Calculated properties

[HSE06] 4H-SiC [P63mc], antisite Si on the C sublattice next to a Cl dopant on a C site (Si_C–Cl_C), 4H polytype, charge +2, spin 1/2, on the hexagonal site of C and the quasi-cubic site of C, about Cs symmetry, nucleus: Cl with 4 Si at 2.23 to 2.54 Å, part of the defect, 2.54 Å from the atom with the most spin (remark: the isotropic part lacks core polarization; in a test radical the isotropic part was over 25% off the all-electron value): smallest-magnitude principal component of A(³⁵Cl) = 64.9 MHz, ³⁵Cl principal hyperfine coupling constant of intermediate magnitude = 64.9 MHz, chlorine-35 hyperfine interaction principal value of greatest magnitude = 69.4 MHz